First-principles data

fluorinated (111)-oriented slab of bixbyite In2O3 with 3.4 × 10¹⁴ fluorine atoms per cm², reaction In* + 3 F* + 3 SiI4(g) → In vacancy + InI3(g) + 3 SiFI3(g) at a top In atom (originally bonded to 3 O and 3 F), simulation cell with a 1.78 nm² cross-section parallel to the surface by HSE06-D3(BJ)//r2SCAN+rVV10 (remark: r2SCAN+rVV10 missed its lab check on which materials etch) => net reaction energy per atom removed 1.78 eV
Sb-doped CdTe (F-43m, 4.5×10²⁰ cm⁻³, 3.12% of Te sites substituted), ordered neutral dopants, r2SCAN+rVV10 lattice parameters of the pristine host, spin-orbit coupling neglected by TASK on r2SCAN geometries (remark: not checked against measurements) => E_VBM − E_F 0.092 eV, E_CBM − E_F 1.967 eV
H-passivated Si(100)-(2×1), each dimer atom bonded to one H, reaction Si-H* + Sb(OEt)3 → Si-Sb(OEt)2* + EtOH (ligand exchange on a hydrogen-ended surface), cell cross-section 1.18 nm² parallel to the surface by r2SCAN+rVV10 (remark: not checked against measurements; includes a rearrangement after desorption) => energetic span δE, max(E_j − E_i) with state j after state i, desorption included 0.91 eV
amorphous In-Ga-Zn oxide (In:Ga:Zn = 1:4:1), O atom (bonded to 1 In and 2 Ga; 3.03 Å from the defect) at interstitial H (charge +1; as a hydroxyl; nearest metals Ga at 2.4 Å, Ga at 2.4 Å, Ga at 2.8 Å, Zn at 3.0 Å and Ga at 3.1 Å) by HSE06 on r2SCAN geometries (remark: such values missed their lab check; a learned potential made the glass) => C_Q(¹⁷O) 5.48 MHz
quartz (SiO2) (P3_221), Mg_Si–Mg_Si complex, ground-state configuration in each charge state by DD-r2SCAN (remark: the supercell may bias an open shell's anisotropy; depends on the cell's size; not checked against measurements) => rate of change of the formation energy with equibiaxial tensile strain in (001), charge -1, Fermi level at the top of the valence band -160 meV/%, strain sensitivity of the defect formation energy under [100] uniaxial tensile stress, signed minimum over orientations (q = -1, Fermi level at VBM) -85 meV/%, max. dE_f/dε over orientations (uniaxial stress ∥ [100], tensile ε > 0, q = -1, E_F = E_VBM) -56 meV/%
4H-SiC, Cl_C–Ti_Si complex, 4H polytype, charge -1, spin 1, on the quasi-cubic site of C and the quasi-cubic site of Si, about Cs symmetry, nucleus: Ti with 4 C at 2.05 to 2.47 Å and 1 Cl at 2.37 Å, part of the defect and with the most spin by HSE06 (remark: transition-metal guests' couplings missed their lab check; much of the isotropic part may be the PAW potential's error; the orbital term is left out, and may be large) => isotropic hyperfine parameter a for ⁴⁷Ti 26.9 MHz
ScCl3 adsorbed on Sc/Si-terminated ScSi(010) (axes c < a < b) by detailed balance with unit sticking on optB88-vdW//rev-vdW-DF2 (remark: the same calculation in rev-vdW-DF2 missed its lab check on binding energies) => base-10 logarithm of the desorption rate constant in s⁻¹ at 200 °C -25.5, base-10 logarithm of the desorption rate constant in s⁻¹ at 300 °C -18.1, base-10 logarithm of the desorption rate constant in s⁻¹ at 400 °C -12.8
monolayer Al2Se3 in the α-In2Se3 structure, initialized polar with the tetrahedrally coordinated metal underneath the octahedrally coordinated one, then relaxed by r2SCAN+rVV10 (remark: not checked against measurements) => valence band edge relative to the vacuum level above the top surface (at 0.22 of the distance from Γ to M) -6.856 eV, E_CBM at M w.r.t. the vacuum above the top surface -4.840 eV
aqueous cleavage of the Si-O bond of Si(CH3)2-O in the ring Si(CH3)2O(SiH2O) (a cluster model of a low-k organosilicate) by water (helped by H3PO4), microsolvated by 3 extra waters, 1 mol/L etchant, associative route by ωB97M-V/C-PCM//B3LYP-D4 (remark: this method missed its lab check; a structure keeps a stray imaginary mode) => G_rel of the product complex (25 °C, reference: infinitely separated reactants) -83.0 kJ/mol
formation of Ti(CH3)Cl* and an adsorbed chlorine atom from Ti(CH3)Cl2* on silicon-terminated C49-type TiSi2(021) (Miller indices for a < c < b) by harmonic transition-state theory on r2SCAN+rVV10//rev-vdW-DF2 (remark: the same calculation in rev-vdW-DF2 missed its lab check on barriers; the saddle has no imaginary mode on a rigid slab; the barrier may be far too high, as the path may not begin at the reactant's lowest pose; the saddle is mainly another motion than the bond's breaking) => log10(k_rev/s⁻¹) at 300 °C, per site at unit coverages 2.9
Cl/Rh(111) with 8.0 Cl atoms nm⁻² adsorbed on the originally clean surface, removal of one surface atom as RhCl3(g), simulation cell with a 0.75 nm² cross-section parallel to the surface by r2SCAN+rVV10 (remark: not checked against measurements; an upper bound; r2SCAN+rVV10's magnetism here may be an artefact) => ΔE_removal at the most favorable site found, with any ligands drawn from the surface 5.81 eV
the aqueous conversion of [Zn(C6H6NO6)(H2O)2]⁻ (distorted octahedral, singlet, ligand bound by 1 amine N and 3 carboxyl O) to [Zn(C6H6NO6)(H2O)]⁻ (trigonal bipyramidal, singlet, ligand bound by 1 amine N and 3 carboxyl O), balanced by liquid water; ligand, in any protonation state: nitrilotriacetate by ωB97M-V/SMD//B3LYP-D4 with no outer waters (remark: not checked against measurements) => standard-state Gibbs free energy change (25 °C) -10.5 kJ/mol